{"formula": "Ti at the coherent interface of Cu(111) with two sheets of h-BN", "case": "one solute atom per 0.66 nm², matched at 1:1 surface cells, rotated by 0°, BN strained by 0.7% and 0.7%", "xc": "r2SCAN+rVV10", "remark": "not checked against measurements; an idealized interface, with no sites tried inside the BN; includes a transfer of charge that parted faces wouldn't have", "free-surface segregation energy from a substitutional site in bulk Cu (negative if bound) (solute on the BN fracture surface) [eV]": 3.78}